Computed values

PET-MAD-S 1.6 (machine-learned potential) gives Al4AsSb3 (P-4m2) a bulk modulus of 54 GPa.
MACE-MPA-0 (machine-learned potential) gives Pb3ZrTi2O9 (P4mm) a bulk modulus of 63 GPa.
AM05 gives CSiO4 (F-43m) a bulk modulus of 172 GPa.
MACE-MPA-0 (machine-learned potential) predicts that PtCoSi (P3m1) has a bulk modulus of 189 GPa.
MACE-MPA-0 (machine-learned potential) predicts that RuNbO4 (Cmmm) has a bulk modulus of 203 GPa.
SevenNet-0 (machine-learned potential) gives WMoO6 (P21/m) a bulk modulus of 156 GPa.
WC predicts that Hg2SSe (P3m1) has a bulk modulus of 55 GPa.
PET-OMat-S (machine-learned potential) predicts that RuPtRh2Al8 (C2/m) has a bulk modulus of 128 GPa.
PET-OMAD-S (machine-learned potential) predicts that MgZn5Te6 (Pmm2) has a bulk modulus of 46 GPa.
PET-OMat-S (machine-learned potential) gives PbGe (F-43m) (on the lattice of SnGe) a bulk modulus of 61 GPa.
PBEsol gives Y6InGaC2 (Fm-3m) a bulk modulus of 84 GPa.
PET-OMat-S (machine-learned potential) gives CoNi2AgAl4 (P4/mmm) a bulk modulus of 142 GPa.